gaseous TaCpCl4⁻ (doublet, anion of: tetrachloro(cyclopentadienyl)tantalum) was studied in ωB97X-D3(BJ), where its greatest angle between the Ta–Cl and Ta–Cp vectors equals 111 deg.